Crystal & Symmetry & System & Functional & Surface energy per unit area [J/m^2] \\
\hline
Ir5InAl4 & P4/mmm & (101) surface, 8.8 Å film & PBEsol & 2.7 \\